Computed values

Formula  System  Method  Remark  Result
the gas-phase reaction As(NEt2)3 + NH3 → As(NH2)(NEt2)2 + HNEt2  -  r2SCAN-D4//PBE0-D3(BJ)  not checked against measurements; the barrier from the reactants' complex may be much higher  Δ‡H (one step, 298 K, from separated reactants) 114.3 kJ mol⁻¹
gas-phase oxidative addition Ru(PhEt) + HI → RuH(PhEt)I  PhEt: ethylbenzene  r2SCAN-D4//ωB97X-D3(BJ) (ωB97X-V for some structures)  the same calculation in ωB97M-V missed its lab check on activation energies  transition-state enthalpy relative to the separated reactants at 298 K for the triplet pathway -78.5 kJ mol⁻¹
gas-phase oxidative addition Ru(dmbd)(CO)2 + CH3OH → RuH(CH3O)(dmbd)(CO)2  dmbd: 2,3-dimethylbutadiene  ωB97M-V//ωB97X-D3(BJ)  this method missed its lab check on activation energies; part of the path wasn't followed, so the barrier may be higher  activation enthalpy at 298 K relative to the separated reactants on the singlet surface 76.6 kJ mol⁻¹
gas-phase reaction RuHI2 → RuI + HI  -  r2SCAN-D4//PBE0-D3(BJ)  not checked against measurements; the saddle lies below the separated products  ΔH‡ (298 K), one step 157.7 kJ mol⁻¹
gas-phase reaction SbH2(OEt) → SbH + EtOH  -  PBE0-D3(BJ)  not checked against measurements; the products need a change of spin  ΔH‡ (298 K), one step 187.8 kJ mol⁻¹; one-step activation entropy at 298 K and 1 bar 5 J/(mol K)
the gas-phase reaction Zn(OiPr)2 → Zn(OH)(OiPr) + propene  -  r2SCAN-D4//PBE0-D3(BJ)  not checked against measurements  ΔH‡ (298 K), one step 232.2 kJ mol⁻¹
the gas-phase abstraction Al(CH3CH(CH3)O)(CH3)2 + CH3 → Al(CH3CH(CH2)O)(CH3)2 + CH4  -  PBE0-D3(BJ)//ωB97X-D3(BJ)  the same calculation in ωB97M-V missed its lab check on activation energies  ΔH‡(298 K) relative to separated reactants on the doublet surface 36.6 kJ mol⁻¹
the gas-phase abstraction MoH2Cp2 + O → MoHCp2 + OH  -  PW6B95-D3(BJ)//ωB97X-D3(BJ)  the same calculation in ωB97M-V missed its lab check on activation energies  transition-state enthalpy relative to the separated reactants at 298 K for the triplet pathway -124.5 kJ mol⁻¹
gas-phase oxidative addition RhCp + NH3 → RhH(NH2)Cp  -  PW6B95-D3(BJ)//ωB97X-D3(BJ)  the same calculation in ωB97M-V missed its lab check on activation energies  activation enthalpy at 298 K relative to the separated reactants on the singlet surface 26.6 kJ mol⁻¹
gas-phase protolysis Rh(cod)Cp + HCOOH → Rh(HCOO)(cod) + CpH  cod: 1,5-cyclooctadiene  ωB97M-V//ωB97X-D3(BJ)  this method missed its lab check on activation energies; part of the path wasn't followed, so the barrier may be higher  activation enthalpy at 298 K relative to the separated reactants on the singlet surface 102.7 kJ mol⁻¹
the gas-phase protolysis WCl5 + CH3CH(CH3)OH → W(CH3CH(CH3)O)Cl4 + HCl  -  PW6B95-D3(BJ)//ωB97X-D3(BJ)  the same calculation in ωB97M-V missed its lab check on activation energies; strong spin-orbit coupling is left out  ΔH‡(298 K) relative to separated reactants on the doublet surface -16.4 kJ mol⁻¹
gas-phase reaction GaH2(nPr) → GaH + C3H8  -  ωB97M-V//PBE0-D3(BJ)  not checked against measurements  ΔH‡ (298 K), one step 236.7 kJ mol⁻¹; GTS − G_reactants at 298 K and 1 bar, single step 240 kJ mol⁻¹; GTS − G_reactants at 500 K and 1 bar, single step 242 kJ mol⁻¹; GTS − G_reactants at 700 K and 1 bar, single step 243 kJ mol⁻¹
gas-phase reaction Al(CH3CH(CH2)CH3)Br2 → Al(CH3)Br2 + CH3CHCH2  -  PBE0-D3(BJ)  the same calculation in ωB97M-V missed its lab check on main-group barriers  enthalpy of activation at 298 K for a single step 143.4 kJ mol⁻¹; ΔS‡(298 K, 1 bar), single step -13 J/(mol K)
the gas-phase reaction WF6 + cyclo[NHSiH2NHSiH2] → W(NHSiH2NHSiH2F)F5  second reactant: a molecular model of a silazane ring of two Si; surface modeled: silicon nitride  ωB97M-V//ωB97X-D3(BJ)  not checked against measurements; a structure keeps a stray imaginary mode  activation enthalpy at 298 K relative to the separated reactants on the singlet surface -5.1 kJ mol⁻¹
the gas-phase protolysis MoOF4 + N2H4 → MoO(NH2NH)F3 + HF  -  CCSD(T)//ωB97X-D3(BJ)  the same calculation in ωB97M-V missed its lab check on activation energies; its basis overbinds saddles with such heavy atoms, so the barrier is probably too low  activation enthalpy at 298 K relative to the separated reactants on the singlet surface -16.0 kJ mol⁻¹
gas-phase reaction Rh(MeCp)(CO)2 + H2 → RhH(CO)2 + MeCpH  -  PBE0-D3(BJ)  not checked against measurements; the saddle lies below the separated products; oxidative addition wasn't searched  Δ‡H (one step, 298 K, from separated reactants) 133.4 kJ mol⁻¹; entropy of activation at 298 K and 1 bar (elementary step, from separated reactants) -108 J/(mol K)
gas-phase ligand exchange Pt(acac)2 + AlCl3 → Pt(acac)Cl + Al(acac)Cl2  acac: acetylacetonate  r2SCAN-D4//ωB97X-D3(BJ)  not checked against measurements  activation enthalpy at 298 K relative to the separated reactants on the singlet surface 18.7 kJ mol⁻¹
gas-phase oxidative addition WCp2 + CH3OH → WH(CH3O)Cp2  -  PW6B95-D3(BJ)//ωB97X-D3(BJ)  the same calculation in ωB97M-V missed its lab check on activation energies; strong spin-orbit coupling is left out  transition-state enthalpy relative to the separated reactants at 298 K for the triplet pathway 100.0 kJ mol⁻¹
the gas-phase protolysis IrF6 + HN(CH3)2 → Ir(N(CH3)2)F5 + HF  -  r2SCAN-D4//ωB97X-D3(BJ)  the same calculation in ωB97M-V missed its lab check on activation energies; spin-contaminated; strong spin-orbit coupling is left out  ΔH‡(298 K) relative to separated reactants on the doublet surface 42.9 kJ mol⁻¹
gas-phase reaction SiH3I → SiH2 + HI  -  r2SCAN-D4//PBE0-D3(BJ)  the same calculation in ωB97M-V missed its lab check on main-group barriers; the saddle lies below the separated products  enthalpy of activation at 298 K for a single step 288.0 kJ mol⁻¹
gas-phase reaction RhO2 → Rh + O2  -  ωB97M-V//PBE0-D3(BJ)  this method missed its lab check on main-group barriers; unsure, as CCSD(T) disagrees; spin-contaminated  enthalpy of activation at 298 K for a single step 269.4 kJ mol⁻¹
homogeneous gas reaction SiF₄ + CH₃ → SiF₃ + CH₃F (abstraction route)  -  ωB97M-V//ωB97X-D3(BJ)  this method missed its lab check on activation energies  ΔH‡(298 K) relative to separated reactants on the doublet surface 272.6 kJ mol⁻¹
gas-phase proton-transfer reaction MoF₆ + H₂O₂ → Mo(OOH)F₅ + HF  -  ωB97M-V//ωB97X-D3(BJ)  this method missed its lab check on activation energies  activation enthalpy at 298 K relative to the separated reactants on the singlet surface 52.5 kJ mol⁻¹
gas-phase reaction Hf(vinyl)(OMe)3 → HfH(OMe)3 + C2H2  -  ωB97M-V//PBE0-D3(BJ)  not checked against measurements  ΔH‡ (298 K), one step 201.3 kJ mol⁻¹; GTS − G_reactants at 298 K and 1 bar, single step 202 kJ mol⁻¹; GTS − G_reactants at 500 K and 1 bar, single step 202 kJ mol⁻¹; GTS − G_reactants at 700 K and 1 bar, single step 201 kJ mol⁻¹
gas-phase protolysis IrCp(CO)2 + HCl → IrCl(CO)2 + CpH  -  PW6B95-D3(BJ)//ωB97X-D3(BJ)  the same calculation in ωB97M-V missed its lab check on activation energies; a lower saddle may exist  activation enthalpy at 298 K relative to the separated reactants on the singlet surface 130.6 kJ mol⁻¹
reaction SiHCl₃(g) + SiH₄(g) → SiH₃SiCl₃(g) + H₂(g)  -  CCSD(T)//ωB97X-D3(BJ)  not checked against measurements  activation enthalpy at 298 K relative to the separated reactants on the singlet surface 300.6 kJ mol⁻¹
reaction BBr₃(g) + Si₂H₆(g) → BBr₂SiH₃(g) + SiH₃Br(g)  -  r2SCAN-D4//ωB97X-D3(BJ)  not checked against measurements  activation enthalpy at 298 K relative to the separated reactants on the singlet surface 134.5 kJ mol⁻¹
gas-phase reaction V(OMe)4 + NH3 → V(NH2)(OMe)3 + MeOH  -  CCSD(T)//PBE0-D3(BJ)  not checked against measurements; the barrier from the reactants' complex may be much higher  Δ‡H (one step, 298 K, from separated reactants) 48.5 kJ mol⁻¹
gas-phase reaction AlCl2(NHMe) → AlHCl2 + HN=CH2  -  PBE0-D3(BJ)  not checked against measurements; the saddle lies below the separated products  ΔH‡ (298 K), one step 162.6 kJ mol⁻¹; one-step activation entropy at 298 K and 1 bar -11 J/(mol K)
the gas-phase reaction Si(CH3)2(N(CH3)2)2 + Si(NH2)4 → Si(CH3)2(N(CH3)2)(NHSi(NH2)3) + HN(CH3)2  second reactant: a molecular model of an amino group; surface modeled: silicon nitride  ωB97M-V//ωB97X-D3(BJ)  not checked against measurements  activation enthalpy at 298 K relative to the separated reactants on the singlet surface 130.6 kJ mol⁻¹
gas-phase reaction Co(acac)(cod) + H2 → CoH(cod) + Hacac  acac: acetylacetonato, cod: 1,5-cyclooctadiene  ωB97M(2)//PBE0-D3(BJ)  not checked against measurements; the saddle lies below the separated products; a ground state's spin is unsure; oxidative addition wasn't searched  Δ‡H (one step, 298 K, from separated reactants) 107.7 kJ mol⁻¹
bimolecular oxidative-addition reaction between CuCl(g) and H₂O(g) producing CuH(OH)Cl(g)  -  PW6B95-D3(BJ)//ωB97X-D3(BJ)  the same calculation in ωB97M-V missed its lab check on activation energies  transition-state enthalpy relative to the separated reactants at 298 K for the triplet pathway 277.4 kJ mol⁻¹